| Crystal | Symmetry | Case | Theory | Remark | Result |
|---|---|---|---|---|---|
| HfZrO4 | Pc, no. 7 | Sc_Hf–C_O complex, polar o-phase, (001) planes stacked Hf/Zr/Hf/Zr, q = +1, O site with 2 × d(Hf–O) of 2.04–2.13 Å and 1 × d(Zr–O) of 2.17 Å | r²SCAN | the ground state's spin is unsure | Bader charge of one O atom 1.8 Å from the defect center -1.23 e; Bader charge of one O atom 2.3 Å from the defect center -1.33 e; Bader charge of one O atom 2.4 Å from the defect center -1.19 e; average net Bader charge of 2 oxygen atoms at a distance of 2.6 Å from the defect centre -1.33 e; Bader charge of one Hf atom 2.8 Å from the defect center 2.60 e; Bader charge of one O atom 3.0 Å from the defect center -1.33 e |
| monoclinic HfO2 | P2_1/c, no. 14 | S_O–C_O complex, +2 charge state, on the oxygen site with 3 hafnium neighbors between 2.04 and 2.14 Å | r²SCAN | - | Bader charge of one O atom 3.1 Å from the defect center -1.35 e; average net Bader charge of 2 oxygen atoms at a distance of 3.3 Å from the defect centre -1.30 e; Bader charge of one O atom 3.4 Å from the defect center -1.35 e; Bader charge of one Hf atom 3.4 Å from the defect center 2.66 e; Bader charge of one O atom 3.6 Å from the defect center -1.30 e; Bader charge of one Hf atom 3.7 Å from the defect center 2.63 e |
| zircon-type HfSiO4 | - | H_i–Si_Hf complex, net charge -1 e | r²SCAN | - | Bader charge of one O atom 2.6 Å from the defect center -1.47 e; average net Bader charge of 2 silicon atoms at a distance of 3.0 Å from the defect centre 3.19 e; Bader charge of one Si atom 3.6 Å from the defect center 3.19 e; Bader charge of one Hf atom 3.6 Å from the defect center 2.73 e; Bader charge of one Hf atom 3.7 Å from the defect center 2.72 e; Bader charge of one Si atom 3.7 Å from the defect center 3.18 e |
| baddeleyite (ZrO2) | - | O_i–Ti_Zr complex, net charge 0 e | r²SCAN | - | Bader charge of one O atom 1.1 Å from the defect center -0.70 e; Bader charge of one O atom 1.5 Å from the defect center -0.67 e; O QTAIM charge (single atom, 2.1 Å from the defect centre, lower-valued of 2 site types there) -1.32 e; Bader charge of one O atom 2.1 Å from the defect center (higher value of the 2 types at that distance) -1.25 e; Bader charge of one O atom 2.2 Å from the defect center -1.31 e; Bader charge of one Zr atom 2.5 Å from the defect center 2.66 e |
| Si0.5Ge0.5(100) surface with OH bound to the Si atom and H to the Ge atom of each dimer, on alternating sides of the row | - | O atom (in C5H13AlO; bonded to C and Al, and to Si of the surface) of reacted AlMe2(OiPr) (turned into C5H14AlO2 (with OH from the slab, on Si)), adsorbate coverage of 0.82 per nm² | r2SCAN on r2SCAN+rVV10 geometries | one random arrangement of the alloy; other products may be lower | net Bader charge of the oxygen atom in the ground state -1.45 e; net Bader charge of the core-ionized oxygen atom, core-hole charge included -0.88 e; number of electrons gained by the adsorbate on core-hole formation from Bader analysis, which overestimates the charge transfer 0.21 |
| fluorinated anatase TiO2(101), with 5.2 terminal F and 5.2 bridging F per nm² | - | O atom (in Cl2MoO2; bonded to Mo) of reacted MoO2Cl2 (turned into Cl2FMoO2 (with F from the slab, on F and Ti)), adsorbate coverage of 0.86 per nm² | r2SCAN on r2SCAN+rVV10 geometries | other products may be lower | net Bader charge of the oxygen atom in the ground state -0.64 e; net Bader charge of the core-ionized oxygen atom, core-hole charge included -0.44 e; number of electrons gained by the adsorbate on core-hole formation from Bader analysis, which overestimates the charge transfer 0.29 |
| α-cristobalite SiO2(101) with 4.9 single silanols per nm² | - | surface O atom (bonded to Si, and to Ga of the adsorbate; accepting an H bond from O; 0.4 Å below the adsorbate-free surface's top heavy atom) beside the adsorbed product of the step O-GaEt2* + O3 → O-GaEt(CH2CH2-OOOH)* (earlier: GaEt3 binds at O-H and loses Et as C2H6), coverage 0.61 per nm² | r2SCAN on r2SCAN+rVV10 geometries | the product may have lower forms | net Bader charge of the oxygen atom in the ground state -1.51 e; net Bader charge of the core-ionized oxygen atom, core-hole charge included -0.86 e |
| hydroxylated (1-102)-oriented α-Al2O3 slab with 4.1 singly coordinated and 4.1 bridging OH groups per nm² | - | surface O atom (bonded to 2 H and Al; donating 2 H bonds to O; level with the adsorbate-free surface's top heavy atom) beside reacted H2S (split into SH (on Al) and H (on O)), adsorbate coverage of 0.82 per nm² | r2SCAN on r2SCAN+rVV10 geometries | other products may be lower | net Bader charge of the oxygen atom in the ground state -1.47 e; net Bader charge of the core-ionized oxygen atom, core-hole charge included -0.95 e |
| clean wurtzite ZnO(10-10) | - | surface O atom (bonded to 2 Zn, and to Si of the adsorbate; 0.2 Å above the adsorbate-free surface's top heavy atom) beside the adsorbed product of the step Si2Cl6 → SiCl3* + SiCl3* (SiCl3 = trichlorosilyl), adsorbate coverage of 0.75 per nm² | r2SCAN on r2SCAN+rVV10 geometries | the product may have lower forms | net Bader charge of the oxygen atom in the ground state -1.49 e; net Bader charge of the core-ionized oxygen atom, core-hole charge included -0.89 e |
| orthorhombic Hf0.5Zr0.5O2 between TiN(111) electrodes with 5.6 more O per nm² | - | O atom (bonded to 2 Hf at 2.13 to 2.22 Å and 2 Zr at 2.17 to 2.20 Å; 2.3 Å from the defect's centre; 4.2 Å into the orthorhombic Hf0.5Zr0.5O2 from the electrode's outer plane that the polarization points towards) at an O vacancy (3.9 Å into the orthorhombic Hf0.5Zr0.5O2 from the electrode's outer plane that the polarization points towards) in a stack | r²SCAN | one small model of the interface; the oxide has a head-to-head domain wall | ground-state net Bader charge on the oxygen atom -1.41 e |
| bixbyite In2O3 | Ia-3 | C on O's site next to Zn on In's site, charge +3, on the In site with 6 O at 2.13 to 2.23 Å, atom: O with 1 C at 1.29 Å and 2 In at 2.28 to 2.35 Å, 1.3 Å from the defect | r²SCAN | - | net Bader charge on O in the ground state -1.30 e; Bader charge difference Δq of O (defective minus pristine crystal) -0.01 e |
| β-Si3N4(10-10) slab terminated by 4.5 NH2 and 4.5 NH per square nanometer of surface | - | O atom (bonded to Si of the surface; accepting 2 H bonds from N) of reacted O2 (split into O (on Si) and H2NO (with NH2 from the slab, with no bond to the surface)), adsorbate coverage of 0.76 per nm² | r2SCAN on r2SCAN+rVV10 geometries | other products may be lower; less sure, as electrons probably drifted into a level that the hole pulls down | net Bader charge of the core-ionized oxygen atom, core-hole charge included -0.82 e; number of electrons gained by the adsorbate on core-hole formation from Bader analysis, which overestimates the charge transfer 0.58 |
| cubic Y2O3 | Ia-3, no. 206 | Ge_Y–Al_Y complex, net charge +1, on 6-fold Y (Y–O distance 2.28 Å) and 6-fold Y (Y–O distances 2.25 to 2.33 Å) sites | r²SCAN | - | Bader charge of one O atom 1.4 Å from the defect center -1.52 e; Bader charge of one O atom 1.6 Å from the defect center -1.36 e; Bader charge of one O atom 2.5 Å from the defect center -1.54 e; Bader charge of one O atom 2.7 Å from the defect center -1.41 e; Bader charge of one Y atom 2.8 Å from the defect center 2.21 e; O QTAIM charge (single atom, 2.8 Å from the defect centre, lower-valued of 2 site types there) -1.52 e |
| monoclinic HfO2(010) between TiN(001) electrodes | - | O atom (bonded to 1 Si at 1.61 Å and 1 Hf at 2.00 Å with an angle of 141°; bonded to the added Si; 4.1 Å into the monoclinic HfO2(010) from the electrode's outer plane) at Si on Hf's site (3.1 Å into the monoclinic HfO2(010) from the electrode's outer plane) in a stack | r²SCAN | one small model of the interface; the stack has a lower, rebuilt form; includes a wider rearrangement of the stack | ground-state net Bader charge on the oxygen atom -1.54 e; increase in electron population on the core-hole atom from states within about 1 eV of the Fermi energy 0.00 |
| beta-Ga2O3 | C2/m, no. 12 | V_O–Zn_Ga complex, charge state +1, O site with 3 Ga neighbours at 1.84–1.94 Å and Ga site with 4 O neighbours at 1.84–1.87 Å | r²SCAN | - | Bader charge of one O atom 2.1 Å from the defect center -1.28 e; Bader charge of one O atom 2.2 Å from the defect center -1.28 e; Bader charge of one O atom 2.4 Å from the defect center -1.28 e; average net Bader charge of 2 gallium atoms at a distance of 3.0 Å from the defect centre 1.94 e; average net Bader charge of 2 oxygen atoms at a distance of 3.1 Å from the defect centre -1.29 e; Bader charge of one O atom 3.3 Å from the defect center -1.29 e |
| hexagonal La2O3 with a bare (0001) surface | - | surface O atom (bonded to 4 La; 0.9 Å below the adsorbate-free surface's top heavy atom) beside reacted SiCl4 (split into Cl3Si (on La and O) and Cl (on La)), adsorbate coverage of 0.83 per nm² | r2SCAN on r2SCAN+rVV10 geometries | other products may be lower | net Bader charge of the oxygen atom in the ground state -1.36 e |
| added oxygen atom in amorphous Ti38B25N37 | - | in one cell, at the highest saddle of the easiest endless path, with nearby atoms B 1.39, Ti 1.92, Ti 1.99 Å away | r²SCAN | a learned potential made the glass | AIM charge of O -1.44 e; rough estimate of the partial volume of oxygen 4.3 Å3; maximum host-atom displacement d_max (found for nitrogen) 0.50 Å |
| Si(100)-2×1 surface saturated with H–Si–Si–OH dimers, all oriented the same way within a row | - | O atom (in C3HCoNO4; bonded to N, and to Si of the surface) of reacted Co(CO)3(NO) (turned into C3HCoNO4 (with H from the slab, on Si)), adsorbate coverage of 0.85 per nm² | r2SCAN on r2SCAN+rVV10 geometries | the surface is metastable, as it has a lower form; other products may be lower; less sure, as electrons probably drifted into a level that the hole pulls down | net Bader charge of the core-ionized oxygen atom, core-hole charge included -0.59 e; number of electrons gained by the adsorbate on core-hole formation from Bader analysis, which overestimates the charge transfer 0.29 |
| MgO | - | Ti_Mg–Li_Mg complex, net charge +1 e | r²SCAN | - | Bader charge of one O atom 1.4 Å from the defect center -1.47 e; Bader charge of one O atom 1.5 Å from the defect center -1.47 e; average net Bader charge of 2 oxygen atoms at a distance of 2.5 Å from the defect centre -1.53 e; average net Bader charge of 2 oxygen atoms at a distance of 2.6 Å from the defect centre -1.65 e; 2-atom average QTAIM charge for the lower-valued of 2 kinds of O site 3.3 Å from the defect centre -1.66 e; average Bader charge of 2 O atoms 3.3 Å from the defect center (higher-valued of 2 types at that distance) -1.56 e |
| pristine Cu2O (111) facet | - | surface O atom (bonded to 3 Cu, and to Si of the adsorbate; level with the adsorbate-free surface's top heavy atom) beside reacted SiMe3Cl (split into C3H9Si (on Cu and O) and Cl (on Cu)), adsorbate coverage of 0.81 per nm² | r2SCAN on r2SCAN+rVV10 geometries | another termination may be more stable; the surface is metastable, as it has a lower form; includes a rearrangement of the slab; other products may be lower | net Bader charge of the oxygen atom in the ground state -1.38 e; net Bader charge of the core-ionized oxygen atom, core-hole charge included -0.88 e |
| GeO2 | P42/mnm | rutile-type structure | r²SCAN | - | O Bader charge in its OGe_3 coordination unit -1.29 e; Ge Bader charge in its GeO_6 coordination unit 2.58 e |